Calculated properties

## the gas-phase ligand exchange Mo(CH2CHCH2)Cp(CO)2 + SiH2I2 → MoCpI(CO)2 + SiH2ICH2CHCH2
ωB97M-V//ωB97X-D3(BJ) results
remark: not checked against measurements
reaction enthalpy ΔHr (298 K): 60.6 kJ/mol
ΔGr at 1 bar and 100 °C: 45.9 kJ/mol
ΔGr at 1 bar and 200 °C: 42.9 kJ/mol
ΔGr at 1 bar and 300 °C: 40.0 kJ/mol
ΔGr at 1 bar and 400 °C: 37.3 kJ/mol